Simulation summary

formula; case; theory; remark; ΔE_seg for the lowest-energy segregation site, bulk CuAl₂ substitutional reference (negative = attractive) [eV]
Co substitution for Al at the (101)[010] symmetric tilt GB in CuAl₂ (θ phase); 1 solute atom per 0.92 nm²; DFT-r2SCAN; "not checked against measurements; a lower structure of the clean boundary exists"; -0.75